Calculated properties

crystal & symmetry & system & method & remark & result \\
\hline
aqueous conversion of [Fe(C8H4O4)(H2O)4]⁺ (octahedral, sextet, ligand bound by 2 carboxyl O) to [Fe(C8H5O4)(OH)(H2O)4]⁺ (octahedral, sextet, ligand bound by 1 carboxyl O, protonated at carboxyl O) & - & balanced by liquid water; ligand, in any protonation state: phthalate & ωB97M-V/SMD//B3LYP-D4 with 12 explicit outer waters and a learned potential's vibrations & not checked against measurements; unsure by about 10 kJ/mol & standard Gibbs energy change at 25 °C 11.0 kJ/mol \\
ferroelectric orthorhombic hafnium dioxide & - & N substituting for O, O sublattice position coordinated by 4 Hf atoms, mean separation 2.18 Å, total spin magnetization 0 μB (charge state +5), 1 μB (charge state +4), metastable state of the +5 defect & DFT-HSE06 & it has rearranged away from the named sites; one charge is never the lowest (negative U); an unsure charge correction; a lower structure may be missing; such values missed their lab check & emission width at 0 K (electron capture at charge +5) 0.57 eV \\
α-AlF3(01-12) with one added AlF3 unit & - & ligand transfer F* + Al(CH3)3 → CH3* + AlF(CH3)2, which hands CH3 to the added Al atom (originally bonded to 5 F; already with 2 CH3 in place of as many F), 1.92 nm² cell & rev-vdW-DF2//r2SCAN+rVV10 & not checked against measurements; other bonds change too; the product has a lower form & reaction energy (from the separated reactants to the separated products) 1.30 eV; desorption energy of the gaseous product 2.22 eV \\
CH3OH* → CH3O* + H* on Ir(100) & - & - & harmonic transition-state theory on r2SCAN+rVV10//rev-vdW-DF2 & the same calculation in rev-vdW-DF2 missed its lab check on barriers & log10 of the forward rate constant in s⁻¹ (200 °C) 9.1; log10 of the forward rate constant in s⁻¹ (300 °C) 9.7; log10 of the forward rate constant in s⁻¹ (400 °C) 10.1; log10 of the backward rate constant in s⁻¹ (300 °C, per site at unit coverages) 4.2; log10 of the reaction probability per collision from the gas (300 °C) 0.0 \\
carbon (C) & Fd-3m & O on a lattice site next to Al on a lattice site, charge -2, spin 1/2, about C1 symmetry, nucleus: Al with 1 O at 1.64 Å and 4 C at 1.81 to 2.21 Å, part of the defect, 2.5 Å from the atom with the most spin & DD-PBE0 on HSE06 geometries & the isotropic part lacks core polarization & isotropic ²⁷Al hyperfine coupling a -7.87 MHz; axial ²⁷Al hyperfine coupling b (A∥ = a + 2b) 1.45 MHz \\
gaseous 2-butyne & - & C atom (bonded to 2 C; one of 2 alike), free molecule & all-electron r2SCAN ΔSCF on r2SCAN+rVV10 geometries & - & core-level C 1s binding-energy shift (relative to C bonded to 4 H in gaseous CH4) -0.75 eV \\
BN & F-43m & Si on B's site, charge 0, spin 1/2, about C3v symmetry, nucleus: N with 4 B at 1.57 Å, 2.99 Å from the atom with the most spin, mean of 3 alike & DD-PBE0 on HSE06 geometries & this charge is never the stable one; the cell is far too small for this state & isotropic ¹⁴N hyperfine coupling a 18.1 MHz; axial ¹⁴N hyperfine coupling b (A∥ = a + 2b) 0.03 MHz; quadrupole coupling eQVzz/h of ¹⁴N 0.23 MHz; net spin on the atom (in its Voronoi cell) 0.005 electrons \\
InAs (F-43m) with Zr on 3.12% of the In sites (5.6×10²⁰ cm⁻³) & - & periodic array of neutral dopants, at the undoped r2SCAN+rVV10 lattice, site symmetry 222, no spin-orbit coupling & LAK on r2SCAN geometries & not checked against measurements; another form is close in energy, and other methods may prefer it; dopant states pin the Fermi level, so the carrier count is an estimate & magnetic moment per dopant 0.93 μB; magnetic moment on Zr 0.54 μB; magnetic moment on Zr's neighbors -0.06 μB \\
β-Si3N4(0001) with 6.0 NH2 and 6.0 NH per nm² & - & reaction N-SiH2(SiH3)* + NH3 → N-SiH2(NH2)* + SiH4 (co-reactant's ligand exchange; following N-H* + Si3H8 → N-SiH2(SiH3)* + SiH4; the grafted Si is bonded to one NH of the surface), 1.50 nm² cell & transition-state theory on r2SCAN+rVV10 & this method missed its lab check on barriers & log10 of the rate of crossing the barrier in s⁻¹ (from the gas at 1 Torr, per free site, 100 °C) -10.6; log10 of the rate of crossing the barrier in s⁻¹ (from the gas at 1 Torr, per free site, 200 °C) -8.2; log10 of the rate of crossing the barrier in s⁻¹ (from the gas at 1 Torr, per free site, 300 °C) -6.6; log10 of the rate of crossing the barrier in s⁻¹ (from the gas at 1 Torr, per free site, 400 °C) -5.5; log10 of the rate constant of crossing the barrier in s⁻¹ (from the adsorbed state, 100 °C) -3.8; log10 of the rate constant of crossing the barrier in s⁻¹ (from the adsorbed state, 200 °C) -0.6 \\
amorphous phase of In-Ga-Zn-O with 3:1:1 cation stoichiometry & - & O atom (bonded to 1 In, 1 Ga and 1 Zn; 3.70 Å from the defect) at an O vacancy with one H 2.9 Å away (charge -1; as H on metal; the missing O was bonded to 2 In, 1 Ga and 1 Zn; the metals nearest to the vacant site are Ga at 1.4 Å, In at 2.0 Å, In at 2.2 Å, Zn at 2.4 Å and Ga at 3.2 Å) & LAK on r2SCAN geometries & such values missed their lab check; a learned potential made the glass; the structure isn't a minimum in HSE06; it may ionize in a larger cell; metals trap two of the electrons, and in HSE06 such forms are almost never as stable as charge +1 & quadrupole coupling C_Q of ¹⁷O 4.96 MHz \\
a-HfO2 on monolayer MoS2 & - & S atom (bonded to 3 Hf at 2.48 to 3.02 Å; 0.6 Å from the defect's centre; 0.5 Å into the amorphous HfO2 from the interface) at an O vacancy (charge 0; 1.1 Å into the amorphous HfO2 from the interface) in a stack & r2SCAN ΔSCF on HSE06+D3(BJ) geometries & atoms' shifts narrowly missed their lab check; one small model of the interface; includes a wider rearrangement of the stack; atoms move off their sites & core-level S 2p binding-energy shift (relative to the same atom without the defect) -2.10 eV \\
amorphous phase of In-Ga-Zn-O with 1:3:6 cation stoichiometry & - & Zn atom (bonded to 4 O; 3.75 Å from the defect) at an O vacancy (charge 0; the missing O was bonded to 2 Ga and 2 Zn; nearest metals Ga at 1.5 Å, Zn at 1.6 Å, Zn at 2.3 Å, Ga at 2.7 Å and Ga at 3.5 Å) & DFT-r2SCAN & such values missed their lab check; a learned potential made the glass; the sign means little, as η is near 1 & quadrupole coupling C_Q of ⁶⁷Zn 20.3 MHz; field-gradient asymmetry η 0.94 \\
one added water molecule (whole or as two hydroxyls) in amorphous In-Ga-Zn oxide (In:Ga:Zn = 2:1:2) & - & mean over sites beside voids & DFT-r2SCAN & a learned potential made the glass; not checked against measurements, and a related check on crystals missed & energy as two hydroxyls less that as the whole molecule -0.28 eV \\
a-In-Ga-O (cation ratio In:Ga = 1:2) & - & O atom (neighbours Ga at 1.83 Å (which has 4 O), In at 2.08 Å (5 O), In at 2.20 Å (6 O)), pristine, quenched model 3 & HSE06 ΔSCF on r2SCAN geometries & not checked against measurements; a learned potential made the glass & core-level O 1s binding-energy shift (relative to its element's mean in the defect-free film) -0.55 eV \\
P substituting for Mo in free-standing monolayer 2H-MoS2 & - & - & rev-vdW-DF2 & such values missed their lab check & transition level above valence band (+1/0) 0.02 eV; transition level below conduction band (+1/0) 1.70 eV; transition level relative to the vacuum level (+1/0) -6.14 eV; transition level above valence band (0/-1) 0.94 eV; transition level below conduction band (0/-1) 0.79 eV; transition level relative to the vacuum level (0/-1) -5.22 eV \\
the reaction RuOF4* → RuF4* + O* on Ru(0001) precovered with 9.8 O per nm² & - & 1.02 nm² cell & optB88-vdW//rev-vdW-DF2 & the same calculation in rev-vdW-DF2 missed its lab check on clean surfaces' barriers; the layer rearranges into a higher form than its reference, and a lower one may exist & activation barrier from the adsorbed reactant 0.45 eV \\
Mo3Si & Pm-3n & Cl trapped at a vacancy of Si, Cl next to 12 Mo & DFT-r2SCAN & - & vibrational energy ħω of Cl in the fixed host (lowest of three modes) 15 meV; vibrational energy ħω of Cl in the fixed host (middle of three modes) 15 meV; vibrational energy ħω of Cl in the fixed host (highest of three modes) 26 meV \\
bixbyite indium sesquioxide & - & N substituting for O next to Mg substituting for In, charge +2, spin 1, on the In site with 6 O at a mean 2.19 Å, about C1 symmetry, nucleus: N with 1 O at 1.26 Å, 1 Mg at 2.33 Å and 2 In at 2.51 to 2.55 Å, part of the defect and with the most spin & DFT-HSE06 & - & isotropic ¹⁴N hyperfine coupling a 19.4 MHz; axial ¹⁴N hyperfine coupling b (A∥ = a + 2b) -17.5 MHz; quadrupole coupling eQVzz/h of ¹⁴N 1.88 MHz; field-gradient asymmetry η 0.24; net spin on the atom (in its Voronoi cell) 1.243 electrons; net s spin on the atom (in its PAW sphere) 0.029 electrons \\
bromine-terminated silicon (100) in the 2×1 reconstruction (one Br at each end of every dimer) & - & one impact of a neutral 75 eV Ar atom, incident along the surface normal, aim point 0.1 Å from the topmost Si, trajectory 0.77 Å from Br (2.1 Å above the top) and 0.10 Å from a top Si, T = 0 K, depth measured down from the topmost host atom (negative above) & r2SCAN molecular dynamics & the total energy wasn't well conserved; one trajectory, not a mean & kinetic energy of the projectile (at 0.7 fs) 75.01 eV; kinetic energy of the projectile (at 4.1 fs) 74.97 eV; kinetic energy of the projectile (at 7.5 fs) 74.28 eV; kinetic energy of the projectile (at 11 fs) 69.64 eV; kinetic energy of the projectile (at 14.7 fs) 49.70 eV; kinetic energy of the projectile (at 17.4 fs) 29.42 eV \\
decomposition Mo((CH3)3CN)2(N(CH3)2)2(a) → Mo((CH3)3CN)2(CH3NCH2)(N(CH3)2)(a) + H(a) on pre-covered Mo(110), 4.6 CN nm⁻² & - & cell cross-section 1.75 nm^2 & harmonic transition-state theory on rev-vdW-DF2 & this method missed its lab check on clean surfaces' barriers; the layer rearranges into a higher form than its reference, and a lower one may exist; the surface itself rearranges & log10 of the backward rate constant in s⁻¹ (300 °C, per site at unit coverages) 3.1 \\
rhombohedral Sb2Te3 & R-3m & interstitial Co & r2SCAN+rVV10 & a lower state may be missing & unpaired electrons (charge +1) 2 \\
clean h-La2O3(0001) surface & - & ordered monolayer of the phosphonic acid C12H27O3P (R-PO(OH)2 → RPO3H* + H*, R = dodecyl, H* on a surface anion), coverage 2.99 molecules nm⁻², 2 per surface cell & rev-vdW-DF2 & this kind of calculation missed its lab check; such tilts were far too large; protons moved, so the layer isn't quite the equation's product; includes a rearrangement of the surface & mean tilt of the tails from the surface normal 58.5 degrees \\
decomposition of adsorbed H2O to adsorbed OH and adsorbed H on silicon-terminated HfSi(210) (indexed with b < c < a) & - & - & rev-vdW-DF2 & this method missed its lab check & activation barrier from the adsorbed reactant 0.57 eV; energy of the transition state relative to the gas-phase reactant -0.40 eV \\
bare Co(0001) & - & ordered monolayer of the thiol C18H38S (R-SH → RS* + ½ H2, R = octadecyl), 5.44 molecules per nm², 2 per cell & BEEF-vdW on rev-vdW-DF2 geometries & not checked against measurements & reaction energy per molecule (from the uncoated surface and the gas, negative if favourable) -2.34 eV; work function of the uncoated surface 5.14 eV \\
Al(C2H5)3* ⟶ Al(C2H5)2* + C2H5* on Al/Sc-terminated Al3Sc(111) with an acetylacetonate areal density of 2.5 per nm² & - & 2.03 nm² cell, acac: acetylacetonate & harmonic transition-state theory on r2SCAN+rVV10//rev-vdW-DF2 & the same calculation in rev-vdW-DF2 missed its lab check on clean surfaces' barriers; the layer rearranges into a higher form than its reference, and a lower one may exist; any barrier to entering the layer is left out; may be too fast, as any rise to the separated fragments isn't counted & log10 of the reaction probability per collision from the gas (300 °C, if the layer doesn't block it) -1.2 \\
beta-Ga2O3 & C2/m & Li on Ga's site next to S on O's site, charge 0, on the Ga site with 4 O at 1.84 to 1.87 Å and the O site with 3 Ga at 1.84 to 1.94 Å, atom: S with 1 O at 1.73 Å, 2 Ga at 2.29 to 2.52 Å and 1 Li at 2.52 Å, part of the defect & DFT-r2SCAN & - & Bader charge of S (ground state) -0.06 e \\
reaction of gaseous Mo(PF3)6 with 4 SiH2I2(g) to give solid MoSi2, 2 SiI4(g), 6 PF3(g) and 4 H2(g) & - & - & ωB97M-V with measured sublimation enthalpies and rev-vdW-DF2's formation energy of the solid & this method missed its lab check & reaction enthalpy at 298 K 0.63 eV \\
amorphous phase of In-Ga-Zn-O with 4:1:1 cation stoichiometry & - & Ga atom (with a share of the trapped electrons; neighbours O at 1.94, 1.95, 1.97 and 2.19 Å; nearest metal In at 2.81 Å; 1.69 Å from the defect) at an O vacancy with one H 2.6 Å away (charge -1; as H on metal; the missing O was bonded to 3 In and 1 Zn; the metals nearest to the vacant site are Ga at 1.7 Å, In at 1.7 Å, In at 2.5 Å, In at 2.9 Å and Zn at 3.2 Å) & r2SCAN ΔSCF & not checked against measurements; a learned potential made the glass; metals trap two of the electrons, and in HSE06 such forms are almost never as stable as charge +1; without the cell's charged background, about 0.2 eV higher per unit of positive charge & core-level Ga 2p binding-energy shift (relative to its element's mean in the defect-free film) -0.42 eV \\
a Si dangling bond (backed by three O) with added NH2 near the interface of SiO2 on Si(110) & - & 4.3 Å into the amorphous SiO2 from interface 2 & DFT-HSE06 & one site in one model & net spin moment (charge state 0) 0.00 μB \\
a single Pb adatom on Os(0001) & - & - & RPBE & the same calculation in r2SCAN+rVV10 missed its lab check on barriers & hopping diffusion barrier in the easiest direction 0.050 eV \\
wurtzite gallium mononitride & - & Cd substituting for Ga next to Cd substituting for Ga, charge-state-specific ground-state geometry & DFT-HSE06 & not checked against measurements & lowest principal value of the elastic dipole (positive if it expands the crystal) (charge -1, Fermi level at the valence band top) 17.2 eV; middle principal value of the elastic dipole (positive if it expands the crystal) (charge -1, Fermi level at the valence band top) 22.2 eV; highest principal value of the elastic dipole (positive if it expands the crystal) (charge -1, Fermi level at the valence band top) 23.7 eV \\
wurtzite aluminium nitride & - & Mg substituting for Al next to Li substituting for Al, charge -1, spin 1, about Cs symmetry, nucleus: N with 3 Al at 1.90 to 1.91 Å and 1 Li at 2.23 Å, 3.48 Å from the atom with the most spin & r2SCAN on HSE06 geometries & in a test radical the isotropic part was over 25% off the all-electron value & isotropic ¹⁴N hyperfine coupling a 20.6 MHz; axial ¹⁴N hyperfine coupling b (A∥ = a + 2b) 16.6 MHz \\